When Ag₃Cu₃Sn₂ [Amm2] (biaxial ε∥ = +2%, (010) plane) is calculated with DFT (PBE), the lattice parameter along the a axis is 4.619 Å, the unit-cell parameter b is 5.754 Å, the unit-cell edge length c is 10.53 Å, the density ρ is 8.916 g/cm^3, the average nearest-neighbor distance ⟨dNN⟩ is 2.770 Å and the shortest Cu nearest-neighbour distance is 2.642 Å. When Pb6Se5Te [P3m1] is calculated with DFT (PBE), the c44 is 10.08 GPa. We ran r2SCAN meta-GGA on Bi₂Se [P-3m1] (biaxial ε∥ = +2%, (10-10) plane) and found that its mean in-plane normal stress in the tension-positive convention is 0.968 GPa. We ran LDA (VWN) on GaP [P4/mmm] and found that its theoretical energy gap is 0.00 eV. In the lab, GaP (phase not stated) shows a band gap of 2.26 eV (near room temperature).